First-principles data

* Rh(111)/YSF(0001): r2SCAN+rVV10 with HSE06 band edges (remark: this method failed a lab check: a barrier's change between two metals on one substrate) n-type barrier height 1.57 eV, p-type barrier height 1.97 eV
* HfC(100)/cubic C(100) interface: r2SCAN+rVV10 shortest interfacial contact distance 1.57 angstrom, interface dipole -1.58 eV
* Si0.9375Ge0.0625/Si0.875Ge0.03125Sn0.09375 on Si0.75Ge0.25(001): HSE06 + SOC conduction band offset ΔEc (positive if lower in Si0.9375Ge0.0625) 0.0935 eV, valence band offset ΔEv (positive if lower in Si0.875Ge0.03125Sn0.09375) -0.269 eV, theoretical energy gap of Si0.9375Ge0.0625 0.978 eV, theoretical energy gap of Si0.875Ge0.03125Sn0.09375 0.802 eV
* hexagonal NbN(10-11)/MnSe(100): r2SCAN+rVV10 with HSE06 band edges (remark: this method failed a lab check: a barrier's change between two metals on one substrate) n-type barrier height 1.02 eV, p-type barrier height 1.17 eV
* vertical InOCl/arsenene heterostructure of monolayers: HSE06 with r2SCAN's spin-orbit shift theoretical energy gap of arsenene 2.12 eV, theoretical energy gap of InOCl 4.25 eV
* β-Al0.25Ga1.75O3/β-Al0.75In0.25GaO3 on β-Ga2O3(−201): a dielectric-dependent hybrid + SOC conduction band offset ΔEc (positive if lower in β-Al0.25Ga1.75O3) 0.373 eV, theoretical energy gap of β-Al0.25Ga1.75O3 5.25 eV, theoretical energy gap of β-Al0.75In0.25GaO3 5.53 eV
* P42/ncm AuI(001) on P3121 BaZnO2(10-12), fit 2: r2SCAN+rVV10 work of interfacial separation 0.325 J m⁻², shortest interfacial contact distance 2.54 angstrom, interface dipole 0.870 eV
* vertical MoTe2/W0.25Mo0.75S2 heterostructure of monolayers: r2SCAN+rVV10 with HSE06 band edges conduction band offset ΔEc (positive if lower in W0.25Mo0.75S2) 0.310 eV
* Mg(0001)/NbAs2(20-1) interface: r2SCAN+rVV10 work of interfacial separation 1.98 J m⁻², shortest interfacial contact distance 2.57 angstrom, Φ(Mg) − Φ(NbAs2) -1.18 eV
* Cu3TaTe4(100)/Sr3Sn2O7(100) interface: r2SCAN+rVV10 work of interfacial separation 0.859 J m⁻², shortest interfacial contact distance 1.85 angstrom, interface dipole 0.875 eV
* Ga2Te5(100)/MgF2(100) interface: r2SCAN+rVV10 work of interfacial separation 0.128 J m⁻², shortest interfacial contact distance 3.10 angstrom, interface dipole -0.198 eV
* NaLuS2(10-14)/SrTiO3(110) interface, lattice match 2: r2SCAN+rVV10 work of interfacial separation 0.969 J m⁻², shortest interfacial contact distance 2.15 angstrom, interface dipole 0.584 eV